Simulation summary

At the LAK on r2SCAN geometries level, a Zn atom (bonded to 4 O; 3.06 Å from the defect) at interstitial H (charge +1; as a hydroxyl; nearest metals Zn at 2.4 Å, Ga at 2.4 Å, In at 2.7 Å, Zn at 3.1 Å and In at 3.1 Å) in In-Ga-Zn oxide (amorphous, 1:3:2 metal atomic ratio) (remark: such values missed their lab check; a learned potential made the glass) shows a ⁶⁷Zn NMR quadrupolar coupling parameter C_Q of -13.5 MHz.
According to r2SCAN meta-GGA, a Zn atom (bonded to 5 O at 1.93 to 2.25 Å) in amorphous InGaZnO4 (defect-free, quenched sample 1) (remark: such values missed their lab check; a learned potential made the glass) has a ⁶⁷Zn NMR quadrupolar coupling parameter C_Q of -19.9 MHz and a quadrupole asymmetry parameter η of 0.89.